{"formula": "orthorhombic BaCu(SeO₃)₂", "sg": "Pmn2₁, No. 31", "xc": "HSE06 hybrid DFT", "max. abs. magnetic moment per Cu atom (within atomic spheres) [μB]": 0.76, "max. abs. magnetic moment per O atom (within atomic spheres) [μB]": 0.10}
{"formula": "rhombohedral RbK₂UCl₆", "sg": "R3, No. 146", "xc": "HSE06 hybrid DFT", "max. abs. magnetic moment per U atom (within atomic spheres) [μB]": 2.73}
{"formula": "tetragonal Mg₁₄MnVO₁₆", "sg": "P4/mmm, No. 123", "xc": "HSE06 hybrid DFT", "max. abs. magnetic moment per Mn atom (within atomic spheres) [μB]": 4.16, "max. abs. magnetic moment per V atom (within atomic spheres) [μB]": 2.20}
{"formula": "monoclinic Ca₂NbVO₆", "sg": "P2₁/c, No. 14", "xc": "HSE06 hybrid DFT", "max. abs. magnetic moment per V atom (within atomic spheres) [μB]": 1.49}
{"formula": "monoclinic Na₂CeVO₄", "sg": "P2/m, No. 10", "xc": "HSE06 hybrid DFT", "max. abs. magnetic moment per V atom (within atomic spheres) [μB]": 2.14}
{"formula": "orthorhombic AgI₂Cl₄", "sg": "Imm2, No. 44", "xc": "HSE06 hybrid DFT", "max. abs. magnetic moment per Cl atom (within atomic spheres) [μB]": 0.17, "max. abs. magnetic moment per Ag atom (within atomic spheres) [μB]": 0.12}
{"formula": "V3OF7", "sg": "C2221", "xc": "HSE06 hybrid DFT", "max. abs. magnetic moment per V atom (within atomic spheres) [μB]": 1.55, "max. abs. magnetic moment per O atom (within atomic spheres) [μB]": 0.17}
{"formula": "cubic NiRhF₆", "sg": "Fm3̄m, No. 225", "xc": "HSE06 hybrid DFT", "max. abs. magnetic moment per Ni atom (within atomic spheres) [μB]": 1.76, "max. abs. magnetic moment per Rh atom (within atomic spheres) [μB]": 0.66}
{"formula": "NiNb3(PO4)6", "sg": "P1", "xc": "HSE06 hybrid DFT", "max. abs. magnetic moment per Ni atom (within atomic spheres) [μB]": 0.97}
{"formula": "Rb2NaVCl6", "sg": "Fm-3m", "xc": "HSE06 hybrid DFT", "max. abs. magnetic moment per V atom (within atomic spheres) [μB]": 1.75}
{"formula": "monoclinic Na₂Co₂B₁₂O₂₁", "sg": "C2/c, No. 15", "xc": "HSE06 hybrid DFT", "max. abs. magnetic moment per Co atom (within atomic spheres) [μB]": 2.61}
{"formula": "Fe2PaTiO6", "sg": "P1", "xc": "HSE06 hybrid DFT", "max. abs. magnetic moment per Fe atom (within atomic spheres) [μB]": 3.41, "max. abs. magnetic moment per Ti atom (within atomic spheres) [μB]": 0.67}
{"formula": "LiTlMnCl6", "sg": "P312", "xc": "HSE06 hybrid DFT", "max. abs. magnetic moment per Mn atom (within atomic spheres) [μB]": 4.46}
{"formula": "BaNi(SO4)2", "sg": "C2/m", "xc": "HSE06 hybrid DFT", "max. abs. magnetic moment per Ni atom (within atomic spheres) [μB]": 1.75}
{"formula": "Na3RuO5", "sg": "P3121", "xc": "HSE06 hybrid DFT", "max. abs. magnetic moment per Ru atom (within atomic spheres) [μB]": 0.46}
{"formula": "triclinic Sc₇V₉O₂₄", "sg": "P1, No. 1", "xc": "HSE06 hybrid DFT", "max. abs. magnetic moment per V atom (within atomic spheres) [μB]": 1.57}
{"formula": "Ca2AgNi2V3O12", "sg": "I41/acd", "xc": "HSE06 hybrid DFT", "max. abs. magnetic moment per Ni atom (within atomic spheres) [μB]": 1.72}
{"formula": "monoclinic MnV₂O₆", "xc": "HSE06 hybrid DFT", "max. abs. magnetic moment per Mn atom (within atomic spheres) [μB]": 4.13, "max. abs. magnetic moment per V atom (within atomic spheres) [μB]": 0.12}
{"formula": "monoclinic CoSbTe", "sg": "P2/m, No. 10", "xc": "HSE06 hybrid DFT", "max. abs. magnetic moment per Co atom (within atomic spheres) [μB]": 1.06}
{"formula": "triclinic Ba₄Ag₂Mn₂O₂(AsO₃)(AsO₄)₃", "sg": "P1, No. 1", "xc": "HSE06 hybrid DFT", "max. abs. magnetic moment per Mn atom (within atomic spheres) [μB]": 3.31}
{"formula": "triclinic Mo₂Si₄O₇(PO₄)₄", "sg": "P1̄, No. 2", "xc": "HSE06 hybrid DFT", "max. abs. magnetic moment per Mo atom (within atomic spheres) [μB]": 0.42}
{"formula": "triclinic TlMnFe₂Cl₈", "sg": "P1, No. 1", "xc": "HSE06 hybrid DFT", "max. abs. magnetic moment per Mn atom (within atomic spheres) [μB]": 4.40, "max. abs. magnetic moment per Fe atom (within atomic spheres) [μB]": 3.91, "max. abs. magnetic moment per Cl atom (within atomic spheres) [μB]": 0.17}
{"formula": "orthorhombic MnTeO₃", "sg": "Pnma, No. 62", "xc": "HSE06 hybrid DFT", "max. abs. magnetic moment per Mn atom (within atomic spheres) [μB]": 4.27}
{"formula": "3R-TaSe2", "sg": "R3m", "xc": "HSE06 hybrid DFT", "max. abs. magnetic moment per Ta atom (within atomic spheres) [μB]": 0.44}
{"formula": "tetragonal SrGdCrO₄", "sg": "I4mm, No. 107", "xc": "HSE06 hybrid DFT", "max. abs. magnetic moment per Gd atom (within atomic spheres) [μB]": 6.87, "max. abs. magnetic moment per Cr atom (within atomic spheres) [μB]": 2.34}
{"formula": "orthorhombic NiTi₂O₅", "sg": "Cmcm, No. 63", "xc": "HSE06 hybrid DFT", "max. abs. magnetic moment per Ni atom (within atomic spheres) [μB]": 1.69}
{"formula": "monoclinic PrDyYb₂S₆", "sg": "P2₁/m, No. 11", "xc": "HSE06 hybrid DFT", "remark": "4f moments left out", "max. abs. magnetic moment per Yb atom (within atomic spheres) [μB]": 0.97}
{"formula": "RuO2", "sg": "Pa-3", "xc": "HSE06 hybrid DFT", "max. abs. magnetic moment per Ru atom (within atomic spheres) [μB]": 1.07}
{"formula": "hexagonal Na₃SmMn₃O₃(AsO₄)₃", "sg": "P6₃/m, No. 176", "xc": "HSE06 hybrid DFT", "remark": "4f moments left out", "max. abs. magnetic moment per Mn atom (within atomic spheres) [μB]": 3.33}
{"formula": "rhombohedral NiCr₃(OH)₆Cl₂", "sg": "R3̄m, No. 166", "xc": "HSE06 hybrid DFT", "max. abs. magnetic moment per Cr atom (within atomic spheres) [μB]": 3.16, "max. abs. magnetic moment per Ni atom (within atomic spheres) [μB]": 1.71}
{"formula": "monoclinic RbHg₂F₈", "sg": "C2/m, No. 12", "xc": "HSE06 hybrid DFT", "max. abs. magnetic moment per Hg atom (within atomic spheres) [μB]": 0.18, "max. abs. magnetic moment per F atom (within atomic spheres) [μB]": 0.12}
{"formula": "NaU(SO4)2·H2O", "sg": "P3221", "xc": "HSE06 hybrid DFT", "max. abs. magnetic moment per U atom (within atomic spheres) [μB]": 2.59}